Calculated properties

r²SCAN run on F at the Σ11 (113)[1-10] symmetric tilt grain boundary of fcc Au, most stable interstitial site, solute coverage of 1 atom per 0.71 nm² (remark: this method missed its lab check) finished: solute segregation energy, referenced to a substitutional site in bulk Au (negative values favour segregation) = 0.47 eV